We ran DFT (PBEsol) on Ga₄AlPAs₄ (R3m, No. 160) and found that its elastic stiffness coefficient c13 is 35.10 GPa, its elastic stiffness coefficient c33 is 147.9 GPa, its elastic stiffness coefficient c44 is 38.88 GPa, its ν_VRH is 0.248, its hardness (Vickers, empirical estimate) is 6.643 GPa and its longitudinal sound velocity vl (polycrystalline) is 5.247 km s⁻¹.